Computed values

Compound, Space group, Method, Remark, E_form [eV/atom]
MgAgAsO₄, "Cmcm, orthorhombic", RPA@r²SCAN, -, -1.7
V₂AgCu, "P4mm, tetragonal", MS2, doubtful: it includes the strain energy of another functional's geometry, 0.2